Computed values

According to PET-OMat-S (machine-learned potential), Ru$_{7}$Nb (space group Fm$\bar{3}$m, No. 225) has an incompressibility of 275 GPa.
At the hybrid DFT (HSE06) level, MnCrP2 (space group P63/mmc) (remark: doubtful) shows an incompressibility of 88 GPa.